1. luzonite-type Ga3AlAs4, Co(i), alloy with an ordered atomic arrangement: r2SCAN nearest-neighbour distance dNN of Co (neighbour: Al), charge +1 2.54 angstrom, nearest-neighbour distance dNN of Co (neighbour: As), charge 0 2.39 angstrom